Computed values

[r²SCAN] CoPTe in Pca2₁, (010) slab, 17.4 Å film: computed band gap = 0.5 eV
[r²SCAN+rVV10] Pb₃S₂Te in P1̄, I substituting for Te, 1 in 4: computed largest energy gap near the Fermi level = 0.759 eV, computed energy gap between occupied and unoccupied states = 0.000 eV
[GGA-PBEsol] RbCdIrCl₆ in P312, (112̄0) slab, 6.5 Å film: electron affinity = 5.3 eV
[rev-vdW-DF2] Ca3AuAl3Ge2 in P31m: average DOS within approximately ±0.4 eV of the Fermi level = 0.209 states/eV per atom
[r²SCAN+rVV10] CuO in P42/mmc, Au substituting for Cu, 1 in 16 (remark: doubtful: it includes the strain energy of another functional's geometry): substitutional energy = 1.6 eV
[GGA-PBEsol] YUO₄ in I4₁/amd, Pa substituting for U, 1 in 4: substitutional energy = -1.7 eV
[LDA] Rb₂TcCl₂I₄ in C2/m, (110) slab, 6.1 Å film: work function = 5.2 eV
[r²SCAN] Yb₂NbAsO₈ in I4̄m2: hole effective mass (harmonic mean over directions) = 7.776 m_0, polycrystalline shear modulus in the Voigt-Reuss-Hill approximation = 56.14 GPa, polycrystalline Young's modulus (Hill) = 150.1 GPa, mixing energy relative to YbNbO₄ and YbAsO₄ in the I41/amd structure = 2.998 meV/atom, isotropic Poisson ratio (VRH) = 0.336, longitudinal acoustic velocity (polycrystalline average) = 5.823 km/s
[SevenNet-0 (machine-learned potential)] Ca₂HfBiO₆ in C2/m: average volume per atom = 14 Å³/atom
[PET-OMat-S (machine-learned potential)] Ba₂ThAg₂Se₅ in C2/m (remark: without LO-TO splitting): ω_max(Γ) = 180 cm-1
[GGA-PBEsol] Fe₂IrCo₂NiGa₂ in P4̄m2, Cu substituting for Ni, 1 in 4: cell parameter a = 3.999 angstrom, c lattice constant = 5.966 angstrom, mean dopant-site bond length (CN = 12) = 2.595 angstrom, relative variation of the volume per atom = 0.499 %
[GGA-PBEsol] CoNiAg14 in Cmmm: enthalpy of formation = 0.1 eV per atom
[GGA-PBEsol] AlSb in P4₂/mnm, (100) slab, 7.5 Å film: electron affinity = 4.6 eV [experimental value: AlSb (zincblende, F-43m): electron affinity 3.64 eV (300 K)]
[r²SCAN] Cd₃Zn₂S₄Te in Imm2, neutral Cd monovacancy (site 3 of 3), 30-atom cell: mean outward relaxation of the nearest neighbours around the defect = -0.094 angstrom, maximum host-atom displacement Δr_max = 0.175 angstrom
[GGA-PBEsol] MgC₂ in P4₂/mnm, Au substituting for Mg, 6.25% Au: computed largest energy gap near the Fermi level = 1.245 eV, computed energy gap between occupied and unoccupied states = 0.189 eV
[r²SCAN] chalcopyrite CdSnAs₂, In substituting for Sn, 1 in 8 (remark: doubtful: the k-mesh, or the interpolation on it, may be too coarse): cell parameter a = 6.160 angstrom, c lattice constant = 11.95 angstrom, relative variation of the volume per atom = -0.497 %
[HSE12s] Sr₃CaZn₂ in P4/mmm: computed band gap = 0.0 eV
[r²SCAN+SOC] Sc₆Pd₅In in C2/m, neutral Sc monovacancy (next to 1 In, 7 Pd and 6 Sc), 24-atom cell: average DOS within approximately ±0.4 eV of the Fermi level = 0.669 states/eV per atom
[r²SCAN] Cd₂STe in R3m: average volume per atom = 30 Å³/atom
[HSE] Sn₅Ge₉ in Imm2, Si substituting for Ge (site 7 of 9), 1 in 18: average DOS within approximately ±0.4 eV of the Fermi level = 0.048 states/eV per atom
[r²SCAN] CsKO in C2/m (remark: doubtful: it relaxed to a cell whose proportions differ from the given one's by over 8%): me* = 0.41 m_0
[M06-HF] MgCd₄SeTe₄ in Cm: computed largest energy gap near the Fermi level = 6.767 eV, computed energy gap between occupied and unoccupied states = 6.767 eV
[GGA-PBEsol] Os₂B₃ in P6₃/mmc, (101̄0) slab, 10.1 Å film: work function = 5.3 eV
[r²SCAN] Ca₂CdO₃, thin (001)-oriented layer, about 10 Å thick ({110} on the underlying cubic axes), with Sr for the outermost Ca: ionisation energy = 2.7 eV
[GGA-PBEsol] AgIn₂Te₃I in Cm, (010) slab, 11.1 Å film: ionisation energy = 5.1 eV
[r²SCAN+D3(BJ)] ZrSnPt₃Se₁₀ in P3m1: average DOS within approximately ±0.4 eV of the Fermi level = 0.137 states/eV per atom
[GGA-PBEsol] CsAlTe₃ in P2₁/c, neutral interstitial Ar atom, 40-atom cell, from the pure elements: formation enthalpy = 0.5 eV
[r²SCAN] Sc2In3GaN6 in C2/m, neutral N vacancy (next to 1 Ga, 4 In and 1 Sc), 36-atom cell: mean outward relaxation of the nearest neighbours around the defect = 0.010 angstrom, maximum host-atom displacement Δr_max = 0.285 angstrom
[GGA-PBEsol] La2Pd2Ge, (100) film, about 11 Å thick (on the ordered crystal's own axes), with Y for the outermost La: work function = 3.4 eV
[r²SCAN] LiIrF₆ in R3̄, Ca substituting for Li, 1 in 4: c lattice constant = 14.09 angstrom, mean dopant-site bond length (CN = 6) = 2.230 angstrom, relative variation of the volume per atom = 7.068 %
[HSE12s] SrZrPI in R3m, (11-20) surface, 4.0 Å film: computed min. direct gap = 0.283 eV
[PET-MAD-S 1.6 (machine-learned potential)] CsAu3Se2 in C2/m: polycrystalline shear modulus in the Voigt-Reuss-Hill approximation = 4.09 GPa, polycrystalline Young's modulus (Hill) = 11.13 GPa, isotropic Poisson ratio (VRH) = 0.360, longitudinal acoustic velocity (polycrystalline average) = 1.530 km/s, transverse elastic wave velocity in the polycrystal = 0.715 km/s, Debye temperature from elastic constants = 76.72 K